{"compound": "silicon (Si)", "space_group": "No. 227", "system": "sheared along [11-2] on the (111) plane with hydrostatic pressure held at 4 GPa, remaining stresses relaxed, stress and strain referenced to the hydrostatically compressed crystal", "method": "r²SCAN", "ε⊥ (normal to the slip plane) at shear strain γ = 21% [%]": 0.0, "ε⊥ (normal to the slip plane) at shear strain γ = 24.5% [%]": -0.2, "ε⊥ (normal to the slip plane) at shear strain γ = 28% [%]": -0.4, "ε⊥ (normal to the slip plane) at shear strain γ = 31.5% [%]": -0.8, "ε⊥ (normal to the slip plane) at shear strain γ = 35% [%]": -1.2, "ε⊥ (normal to the slip plane) at shear strain γ = 38.5% [%]": -1.6}
{"compound": "magnesium oxide (MgO)", "space_group": "No. 225", "system": "(111)[1-10] shear loading, all other σij = 0", "method": "r²SCAN", "remark": "past the first instability in r2SCAN", "ε⊥ (normal to the slip plane) at shear strain γ = 17.5% [%]": 2.4, "ε⊥ (normal to the slip plane) at shear strain γ = 21% [%]": 3.4, "ε⊥ (normal to the slip plane) at shear strain γ = 24.5% [%]": 4.3, "ε⊥ (normal to the slip plane) at shear strain γ = 26.2% [%]": 4.8, "ε⊥ (normal to the slip plane) at shear strain γ = 28% [%]": 5.3, "ε⊥ (normal to the slip plane) at shear strain γ = 31.5% [%]": 6.3}
{"compound": "Al", "space_group": "Fm-3m", "system": "under a constant hydrostatic tension of 2 GPa, in shear on (111) along [11-2], other stresses relaxed, stress and strain counted from the hydrostatic state", "method": "r²SCAN", "ε⊥ (normal to the slip plane) at shear strain γ = 1.4% [%]": 0.0, "ε⊥ (normal to the slip plane) at shear strain γ = 3.5% [%]": 0.1, "ε⊥ (normal to the slip plane) at shear strain γ = 7% [%]": 0.5, "ε⊥ (normal to the slip plane) at shear strain γ = 10.5% [%]": 1.0, "ε⊥ (normal to the slip plane) at shear strain γ = 14% [%]": 1.7}
{"compound": "Ir", "space_group": "Fm-3m", "system": "in shear on (111) along [11-2], other stresses relaxed", "method": "r²SCAN", "remark": "past the first instability in r2SCAN", "ε⊥ (normal to the slip plane) at shear strain γ = 12.2% [%]": 1.2, "ε⊥ (normal to the slip plane) at shear strain γ = 14% [%]": 1.6, "ε⊥ (normal to the slip plane) at shear strain γ = 15% [%]": 1.9, "ε⊥ (normal to the slip plane) at shear strain γ = 17.5% [%]": 2.5}
{"compound": "gallium nitride (GaN)", "space_group": "No. 186", "system": "ordered alloy formed by replacing 1 out of every 6 Ga atoms with In, B4 parent lattice, cell formula Ga5InN6, cell symmetry P31m, total charge 0, shear plane (10-10), shear direction [-12-10], all other stresses zero", "method": "r²SCAN", "ε⊥ (normal to the slip plane) at shear strain γ = 21% [%]": 2.5, "ε⊥ (normal to the slip plane) at shear strain γ = 24.5% [%]": 3.1, "ε⊥ (normal to the slip plane) at shear strain γ = 28% [%]": 3.7, "ε⊥ (normal to the slip plane) at shear strain γ = 31.5% [%]": 4.2}
{"compound": "aluminum nitride (AlN)", "space_group": "No. 186", "system": "ordered alloy formed by replacing 1 out of every 8 N atoms with Si, B4 parent lattice, cell formula Al8N7Si, cell symmetry P3m1, total charge 0, shear plane (10-10), shear direction [-12-10], all other stresses zero", "method": "r²SCAN", "ε⊥ (normal to the slip plane) at shear strain γ = 1.4% [%]": 0.0, "ε⊥ (normal to the slip plane) at shear strain γ = 3.5% [%]": -0.2, "ε⊥ (normal to the slip plane) at shear strain γ = 7% [%]": -0.2, "ε⊥ (normal to the slip plane) at shear strain γ = 10.5% [%]": 0.0, "ε⊥ (normal to the slip plane) at shear strain γ = 14% [%]": 0.4, "ε⊥ (normal to the slip plane) at shear strain γ = 17.5% [%]": 0.9}
{"compound": "molybdenum (Mo)", "space_group": "No. 229", "system": "(110)[1-10] shear loading, all other σij = 0", "method": "r²SCAN", "ε⊥ (normal to the slip plane) at shear strain γ = 17.5% [%]": 3.7, "ε⊥ (normal to the slip plane) at shear strain γ = 18.4% [%]": 4.2, "ε⊥ (normal to the slip plane) at shear strain γ = 19.2% [%]": 4.6, "ε⊥ (normal to the slip plane) at shear strain γ = 21% [%]": 5.6}
{"compound": "copper (Cu)", "space_group": "No. 225", "system": "under equibiaxial tensile strain in the (110) plane, relaxed along the normal", "method": "r²SCAN", "remark": "past the first instability in r2SCAN", "through-thickness strain at 8% equibiaxial strain [%]": -4.3, "through-thickness strain at 10% equibiaxial strain [%]": -4.9, "through-thickness strain at 12% equibiaxial strain [%]": -5.4, "through-thickness strain at 14% equibiaxial strain [%]": -5.9, "through-thickness strain at 16% equibiaxial strain [%]": -6.2, "through-thickness strain at 18% equibiaxial strain [%]": -6.5}